Computed values

[r²SCAN] Li4PaSe8Y3 (R-3m): average QTAIM charge of Li = 0.91 e, average QTAIM charge of Y = 1.92 e, average QTAIM charge of Pa = 1.98 e, average QTAIM charge of Se = -1.42 e
[r²SCAN] Au2Ga2ScY (P-3m1), 197Au Mössbauer spectroscopy: Au quadrupole splitting = 2.68 mm/s, Au-site Vzz = 25.2 ×10²¹ V/m², quadrupole asymmetry parameter for gold = 0.00
[r²SCAN] calcite CCaO3, at 300 K: median free path of the heat carriers = 5.4 nm, median τph (heat carriers) = 1.8 ps
[r²SCAN] Ir2MoTa (P4/mmm): Ta-site Vzz = 0.29 ×10²¹ V/m², absolute value of the nuclear quadrupole coupling constant of tantalum = 22.3 MHz, Ta NQR frequency ν_NQR (highest line) = 4.77 MHz, Mo-site Vzz = 2.29 ×10²¹ V/m²
[r2SCAN with HSE06 band edges] Ag2F8Zn3 (C2/m), antisite Zn on the Ag sublattice (Zn_Ag), in the growth that favours it most: formation energy at the VBM for charge state +1 = -0.75 eV, formation energy at the VBM for charge state 0 = 2.73 eV
[r2SCAN + SOC] Ru3Y2Zn (R-3m): local orbital moment on Ru for spin quantisation along the c axis = 0.034 Bohr magnetons, mL(Y) with spins along the a direction = -0.005 Bohr magnetons, mL(Ru) with spins along the a direction = 0.040 Bohr magnetons
[r²SCAN] SrAuSn (C2/m), 197Au Mössbauer spectrum: Au quadrupole splitting = 1.79 mm/s, Au-site Vzz = 16.6 ×10²¹ V/m², quadrupole asymmetry parameter for gold = 0.32
[r2SCAN + SOC] Al6O11Sr2 (Pnnm), hole transport (remark: The holes are so heavy that they may hop rather than move in bands, which the calculation assumes): Seebeck coefficient S at T = 600 K and doping concentration 1e+18 cm⁻³ = 713 μV K⁻¹, Seebeck coefficient S at T = 600 K and doping concentration 1e+19 cm⁻³ = 514 μV K⁻¹, Seebeck coefficient S at T = 600 K and doping concentration 1e+20 cm⁻³ = 314 μV K⁻¹, Seebeck coefficient S at T = 600 K and doping concentration 1e+21 cm⁻³ = 99 μV K⁻¹